DFT results

formula; theory; remark; result
Ru3Mo on amorphous SiO2; r2SCAN; a learned potential made the glass; "WF_eff 4.414 eV; Φ_m,vac (separated metal slab) 4.407 eV; unrelaxed W_ad 1.285 J m⁻²"
Al3Sr on top of a-HfO2; r2SCAN; "a learned potential made the glass; this method failed a lab check: effective work function on HfO₂"; WF_eff 3.213 eV
crystalline Hf3AlN4 on top of a-Al2O3, with 7 interfacial O atoms per nm²; r2SCAN; "a learned potential made the glass; this method failed its lab check"; WF_eff 4.218 eV
crystalline AlTi on top of a-Al2O3, with 2 interfacial O atoms per nm²; r2SCAN; "a learned potential made the glass; this method failed its lab check"; WF_eff 3.639 eV
crystalline Ru on top of a-Al2O3, with 4.5 interfacial O atoms per nm²; r2SCAN; "a learned potential made the glass; this method failed its lab check"; WF_eff 5.493 eV
crystalline Ag3W on top of a-Al2O3, with 2 interfacial O atoms per nm²; r2SCAN; "a learned potential made the glass; this method failed its lab check"; WF_eff 4.677 eV
Os on amorphous HfSiO4; r2SCAN; "a learned potential made the glass; this method failed a lab check: effective work function on HfO₂"; WF_eff 4.657 eV
Fe3Al on top of a-SiO2; r2SCAN; a learned potential made the glass; "WF_eff 3.929 eV; Φ_m,vac (separated metal slab) 4.207 eV; unrelaxed W_ad 0.909 J m⁻²"
crystalline MoTi on top of a-HfO2, with 7 interfacial O atoms per nm²; r2SCAN; "a learned potential made the glass; this method failed its lab check"; WF_eff 3.940 eV
Cu3W on top of a-ZrO2; r2SCAN; "a learned potential made the glass; this method failed a lab check: effective work function on HfO₂"; WF_eff 4.036 eV
AuRe on top of a-ZrO2; r2SCAN; "a learned potential made the glass; this method failed a lab check: effective work function on HfO₂"; WF_eff 4.487 eV
crystalline Ir3Zr on amorphous HfO2; r2SCAN; "a learned potential made the glass; this method failed its lab check"; WF_eff 4.530 eV
Cu3Ti on amorphous Al2O3; r2SCAN; "a learned potential made the glass; this method failed a lab check: effective work function on HfO₂"; WF_eff 3.808 eV
crystalline OsTa on amorphous HfSiO4 with 4.5 O/nm² between them; r2SCAN; "a learned potential made the glass; this method failed its lab check"; WF_eff 4.481 eV
largely disordered LaPt on amorphous HfO2 with 7 O/nm² between them; r2SCAN; "a learned potential made the glass; this method failed its lab check"; WF_eff 3.899 eV
TcTi on top of a-HfO2; r2SCAN; "a learned potential made the glass; this method failed a lab check: effective work function on HfO₂"; WF_eff 3.853 eV
largely disordered Zr3Rh on top of a-Al2O3; r2SCAN; "a learned potential made the glass; this method failed its lab check"; WF_eff 3.961 eV
AlPb on top of a-Al2O3; r2SCAN; "a learned potential made the glass; this method failed a lab check: effective work function on HfO₂"; WF_eff 3.742 eV
AlNb on top of a-SiO2; r2SCAN; a learned potential made the glass; "WF_eff 3.992 eV; Φ_m,vac (separated metal slab) 4.208 eV; unrelaxed W_ad 1.042 J m⁻²"
crystalline Sc on top of a-ZrO2, with 2 interfacial O atoms per nm²; r2SCAN; "a learned potential made the glass; this method failed its lab check"; WF_eff 3.319 eV
crystalline W3Ir on top of a-HfO2, with 7 interfacial O atoms per nm²; r2SCAN; "a learned potential made the glass; this method failed its lab check"; WF_eff 4.795 eV
Nb3Mg on amorphous Al2O3; r2SCAN; "a learned potential made the glass; this method failed a lab check: effective work function on HfO₂"; WF_eff 3.617 eV
HfPd on top of a-SiO2; r2SCAN; a learned potential made the glass; "WF_eff 3.993 eV; Φ_m,vac (separated metal slab) 3.864 eV"
largely disordered LuZn on amorphous Al2O3; r2SCAN; "a learned potential made the glass; this method failed its lab check"; WF_eff 3.479 eV